Calculated properties

## CdMg₂S₄Zn (P4̄m2)
r²SCAN results
remark: without LO-TO splitting
highest Γ-point phonon frequency: 408 cm^-1

## AlCo₂Cu₂ (I4/mmm)
PET-OMat-S (machine-learned potential) results
volume per atom: 11.5 Å3/atom